HSE06 on r2SCAN geometries run on InGaZnO₄ in the amorphous phase, O atom (bonded to 2 Ga and 1 Zn at 1.84 to 2.03 Å), quenched structure 8, no defects (remark: such values missed their lab check; a learned potential made the glass) finished: nuclear quadrupole coupling constant C_Q of ¹⁷O = -3.56 MHz